DFT results

We ran optB86b-vdW on C8H18N2O4 [C2/m, #12] (external pressure of 1 GPa) (remark: doubtful) and found that its hole mass (harmonic mean over directions) is 3.876 m_e. We ran OFR2 on Fe9Se8 [Fm-3m, #225] (remark: doubtful: it includes the strain energy of another functional's geometry) and found that its formation energy is -0.19 eV/atom.